crystal; space group; case; theory; remark; defect–dislocation interaction energy, with attraction counted as positive [eV]
hexagonal Zr (zirconium); P63/mmc; Zr vacancy at the prismatic ⟨a⟩ edge dislocation, 1/3⟨11-20⟩(1-100) slip system, line direction ξ = [0001], 1 defect per 10.2 Å of line length; RPBE on PBEsol geometries; the same calculation in r2SCAN missed its lab check in other metals; 1.64